First-principles data

nickel disilicide (NiSi2) (Fm-3m, No. 225), free-standing 1.21 nm diameter [100] nanowire, wire stoichiometry Ni16Si32, 48 atoms in the 1D unit cell | RPBE on rescaled r2SCAN geometries | DOS at EF: 0.451 states/(eV atom)